| crystal | space group | system | theory | remark | NQCC of ¹¹⁵In [MHz] |
|---|---|---|---|---|---|
| bixbyite In2O3 | Ia-3 | Hf on In's site next to interstitial F, charge +1, spin 1/2, on the In site with 6 O at a mean 2.19 Å, about C1 symmetry, nucleus: In with 6 O at 2.11 to 2.34 Å, 2.34 Å from the atom with the most spin | DD-PBE0 on HSE06 geometries | a lower, rearranged state exists; the sign means little, as η is near 1 | 142 |